First-principles data

Calculations on ordered Sn0.5Si0.5C (No. 115) with B3LYP yield a calculated band gap of 2.59 eV.